DFT results

- amorphous oxide with a metal composition of In:Ga:Zn = 4:1:1, Zn atom (neighbours O at 1.93, 1.98, 2.00 and 2.40 Å; H at 1.69 Å; nearest metal Ga at 2.92 Å; 1.69 Å from the defect) at interstitial H (charge -1; as H on metal; nearest metals Zn at 1.7 Å, In at 1.8 Å, Ga at 2.8 Å, In at 3.3 Å and In at 3.4 Å): r2SCAN ΔSCF (remark: not checked against measurements; a learned potential made the glass; usually not the lowest form at this charge; without the cell's charged background, about 0.2 eV higher per unit of positive charge) Zn 2p core-level binding energy shift relative to the Zn average in the defect-free film 0.35 eV
- process Hf(NH3)I2(a) → Hf(NH2)(HI)I(a) at the Hf/N-terminated HfN(100) surface: optB88-vdW//rev-vdW-DF2 (remark: this method puts whole depositions too far uphill) reaction energy with each species adsorbed separately 1.31 eV